First-principles data

m-ZrO2, complex of a substitutional titanium impurity at the zirconium site and a substitutional hafnium impurity at the zirconium site, charge -1, spin 1/2, about C1 symmetry, nucleus: Zr with 7 O at 2.06 to 2.29 Å, 3.43 Å from the atom with the most spin
functional: PBEsol on HSE06 geometries
remark: hardly checked against measurements for such a metal; the isotropic part lacks core polarization
axial ⁹¹Zr hyperfine coupling b (A∥ = a + 2b): -0.36 MHz

HfZrO4 in Pc, F on O's site next to La on Zr's site, polar orthorhombic phase, Hf and Zr in alternate (001) planes, charge -1, spin 1/2, on the O site with 1 Hf and 2 Zr at a mean 2.11 Å, about C1 symmetry, nucleus: Zr with 7 O at 2.07 to 2.22 Å, 3.3 Å from the atom with the most spin
functional: DD-PBE0 on HSE06 geometries
remark: hardly checked against measurements for such a metal; this charge is never the stable one; the orbital term is left out, and may be large; the isotropic part lacks core polarization
axial ⁹¹Zr hyperfine coupling b (A∥ = a + 2b): -3.39 MHz